Computed values

compound; space group; case; method; remark; result
w-aluminum nitride; -; Ag on the Al site, net magnetization 3 μB (q = +1), 2 μB (q = 0); hybrid DFT (HSE06); such barriers missed their lab check, and real ones can be far lower; "hole capture barrier Eb (classical, CCD, initial charge state q = 0) 0.16 eV; Eb (Marcus), hole capture, q = 0 0.14 eV"
cubic Y2O3; Ia-3; Cl on O's site, net spin 1 μB at charge 0 and 2 μB at charge -1; DD-r2SCAN; "from an extrapolated curve; such barriers missed their lab check, and real ones can be far lower"; "classical barrier for electron capture at charge state 0 (configuration-coordinate diagram) 0.03 eV; Marcus-theory energy barrier to electron capture, initial charge 0 0.03 eV"
c-indium oxide; -; Hg on the In site, indium site having 6 oxygen neighbours, mean distance 2.19 Å, excess of spin-up over spin-down worth 0 μB at charge +1 and 1 μB at charge 0; hybrid DFT (HSE06); "the host also self-traps holes; such barriers missed their lab check, and real ones can be far lower"; "hole capture barrier Eb (classical, CCD, initial charge state q = 0) 0.00 eV; Eb (Marcus), hole capture, q = 0 0.00 eV"
α-alumina; R-3c; H interstitial neighboring Hf on the Al site, net magnetization 0 μB (q = 0), 1 μB (q = -1); DFT (r2SCAN); such barriers missed their lab check, and real ones can be far lower; classical barrier for electron capture at charge state 0 (configuration-coordinate diagram) 0.12 eV
α-germanium; -; N substitutional neighboring a B substitutional, net magnetization 0 μB (q = 0), 1 μB (q = -1); hybrid DFT (HSE06); "the pair isn't bound at some charges; from an extrapolated curve; such barriers missed their lab check, and real ones can be far lower"; "classical barrier for electron capture at charge state 0 (configuration-coordinate diagram) 0.17 eV; hole capture barrier Eb (classical, CCD, initial charge state q = -1) 0.63 eV"
ordered Hf0.5Zr0.5O2; Pc; N on the O site, at an O site coordinated by 2 Hf and 2 Zr (mean distance 2.19 Å), magnetic moment 1 μB in charge state +4 and 0 μB in charge state +3; DFT (r2SCAN); "it has rearranged away from the named sites; one charge is never the lowest (negative U); such barriers missed their lab check, and real ones can be far lower"; classical barrier for electron capture at charge state +4 (configuration-coordinate diagram) 1.70 eV
β-Si3N4; P63/m; B on Si's site next to a vacancy of N, on the N site with 3 Si neighbours at a mean 1.73 Å, net spin 0 μB at charge 0 and 1 μB at charge -1; hybrid DFT (HSE06); "one charge is never the lowest (negative U); from an extrapolated curve; such barriers missed their lab check, and real ones can be far lower"; classical barrier for electron capture at charge state 0 (configuration-coordinate diagram) 0.01 eV
zinc-blende indium phosphide; -; Ti on the In site, net magnetization 0 μB (q = +1), 1 μB (q = 0); DFT (r2SCAN); such barriers missed their lab check, and real ones can be far lower; "classical barrier for electron capture at charge state +1 (configuration-coordinate diagram) 0.10 eV; Marcus-theory energy barrier to electron capture, initial charge +1 0.09 eV; hole capture barrier Eb (classical, CCD, initial charge state q = 0) 0.47 eV; Eb (Marcus), hole capture, q = 0 0.46 eV"
carbon; Fd-3m; Na substitutional, net magnetization 1 μB (q = -2), 0 μB (q = -3); hybrid DFT (HSE06); "an unsure charge correction; such barriers missed their lab check, and real ones can be far lower"; "classical barrier for electron capture at charge state -2 (configuration-coordinate diagram) 0.93 eV; Marcus-theory energy barrier to electron capture, initial charge -2 0.35 eV"
monoclinic HfO2; P21/c; N on O's site next to N on O's site, on the O site with 3 Hf neighbours at a mean 2.08 Å and the O site with 3 Hf neighbours at a mean 2.08 Å, net spin 0 μB at charge 0 and 1 μB at charge -1, in a metastable form at charge -1; DD-r2SCAN; "it has rearranged away from the named sites; one charge is never the lowest (negative U); such barriers missed their lab check, and real ones can be far lower"; "classical barrier for electron capture at charge state 0 (configuration-coordinate diagram) 0.00 eV; Marcus-theory energy barrier to electron capture, initial charge 0 0.00 eV"
alpha-quartz silica; -; H interstitial neighboring an O vacancy defect, net magnetization 0 μB (q = +1), 1 μB (q = 0); DFT (r2SCAN); "one charge is never the lowest (negative U); one vibration describes it poorly; from an extrapolated curve; such barriers missed their lab check, and real ones can be far lower"; "classical barrier for electron capture at charge state +1 (configuration-coordinate diagram) 0.13 eV; Marcus-theory energy barrier to electron capture, initial charge +1 0.04 eV; Eb (Marcus), hole capture, q = 0 0.13 eV"
monoclinic gallium oxide; -; O vacancy defect neighboring Ti on the Ga site, Ga site with 6 O neighbours at a mean 2.00 Å and O site with 4 Ga neighbours at a mean 2.01 Å, magnetic moment 0 μ_B at q = +3 and 1 μ_B at q = +2; DD-r2SCAN; "one charge is never the lowest (negative U); the pair isn't bound at some charges; from an extrapolated curve; such barriers missed their lab check, and real ones can be far lower"; classical barrier for electron capture at charge state +3 (configuration-coordinate diagram) 0.22 eV